Crystal & Symmetry & Case & Functional & Remark & Result \\
\hline
CrIr3 & P63/mmc & (0001) surface, 4.3 Å film & vdW-DF-C09 & - & electronic DOS in a window of about ±0.2 eV centered on the Fermi energy 1.434 states/eV per atom; spin polarization near E$_{F}$ 37.42 %; highest spin moment of any atom 2.442 Bohr magnetons \\
TiPt$_{3}$ & - & film, in (100) orientation,, approx. thickness 8 Å, Ni instead of the outermost Pt & DFT (LDA) & - & electronic DOS in a window of about ±0.2 eV centered on the Fermi energy 1.097 states/eV per atom \\
NbCr2Se6 & C2/m & - & vdW-DF2 & - & electronic DOS in a window of about ±0.2 eV centered on the Fermi energy 0.387 states/eV per atom; spin polarization near E$_{F}$ 49.93 %; highest spin moment of any atom 2.664 Bohr magnetons \\
La$_{3}$Al$_{2}$Sn$_{2}$(100) slab & Immm & slab thickness = 8.8 Å & HSEsol & - & electronic DOS in a window of about ±0.2 eV centered on the Fermi energy 0.728 states/eV per atom \\
BaMgPtGe$_{2}$(100) slab & I$\bar{4}$m2 & slab thickness = 4.4 Å & DFT (LDA) & doubtful & electronic DOS in a window of about ±0.2 eV centered on the Fermi energy 0.525 states/eV per atom \\
Pt$_{3}$Sn$_{4}$ & C2/m & - & r2SCAN+SOC & - & electronic DOS in a window of about ±0.2 eV centered on the Fermi energy 0.303 states/eV per atom \\
CuIn(100) slab & I4/m & slab thickness = 4.7 Å & r2SCAN+SOC & - & electronic DOS in a window of about ±0.2 eV centered on the Fermi energy 0.407 states/eV per atom \\
Zr3Pt3ZnAl2 & Amm2 & (010) surface, 6.1 Å film & DFT-r2SCAN & doubtful & electronic DOS in a window of about ±0.2 eV centered on the Fermi energy 0.951 states/eV per atom \\
ordered Mg$_{0.8}$Zn$_{0.2}$Cu & P4/mmm & - & DFT-PBEsol & - & electronic DOS in a window of about ±0.2 eV centered on the Fermi energy 0.273 states/eV per atom \\
Ru$_{2}$NiCuAl$_{4}$(100) slab & I4mm & slab thickness = 4.0 Å & HSE12s & - & electronic DOS in a window of about ±0.2 eV centered on the Fermi energy 0.457 states/eV per atom \\
ScTiIr & P-62m & - & vdW-DF3-opt1 & - & electronic DOS in a window of about ±0.2 eV centered on the Fermi energy 1.214 states/eV per atom \\
Fe5Pt4Ni & Pmmm & (110) surface, 6.5 Å film & DFT-PBEsol & - & electronic DOS in a window of about ±0.2 eV centered on the Fermi energy 0.910 states/eV per atom; spin polarization near E$_{F}$ -53.61 %; highest spin moment of any atom 3.032 Bohr magnetons \\